compound, symmetry, theory, result
AgZn3, Pmm2, DFT-r2SCAN, interband part of Im ε(ω) at a photon energy of 0.5 eV 27; interband part of Im ε(ω) at a photon energy of 0.75 eV 19; interband part of Im ε(ω) at a photon energy of 1 eV 19; interband part of Im ε(ω) at a photon energy of 1.25 eV 12; interband part of Im ε(ω) at a photon energy of 1.5 eV 12; interband part of Im ε(ω) at a photon energy of 2 eV 30
ZnInGa6, P4/mmm, DFT-r2SCAN, interband part of Im ε(ω) at a photon energy of 3 eV 4.4; interband part of Im ε(ω) at a photon energy of 5 eV 0.94
Sc5MgRu6, Immm, DFT-r2SCAN, interband part of Im ε(ω) at a photon energy of 3 eV 12; interband part of Im ε(ω) at a photon energy of 5 eV 13
ScTa5C6, C2/m, DFT-r2SCAN, interband part of Im ε(ω) at a photon energy of 3 eV 6.4; interband part of Im ε(ω) at a photon energy of 5 eV 15
ScNi5Ge2, Immm, DFT-r2SCAN, interband part of Im ε(ω) at a photon energy of 3 eV 10; interband part of Im ε(ω) at a photon energy of 5 eV 8.4
Y3BiSe2, P-3m1, r2SCAN+rVV10, interband part of Im ε(ω) at a photon energy of 0.5 eV 25; interband part of Im ε(ω) at a photon energy of 0.75 eV 35; interband part of Im ε(ω) at a photon energy of 1 eV 15; interband part of Im ε(ω) at a photon energy of 1.25 eV 8.6; interband part of Im ε(ω) at a photon energy of 1.5 eV 5.8; interband part of Im ε(ω) at a photon energy of 2 eV 6.7
Sc4PtGeO, Cmcm, DFT-r2SCAN, interband part of Im ε(ω) at a photon energy of 0.5 eV 23; interband part of Im ε(ω) at a photon energy of 0.75 eV 38; interband part of Im ε(ω) at a photon energy of 1 eV 29; interband part of Im ε(ω) at a photon energy of 1.25 eV 22; interband part of Im ε(ω) at a photon energy of 1.5 eV 16; interband part of Im ε(ω) at a photon energy of 2 eV 17
NiRh4In5, P4/mmm, DFT-r2SCAN, interband part of Im ε(ω) at a photon energy of 3 eV 9.9; interband part of Im ε(ω) at a photon energy of 5 eV 9.4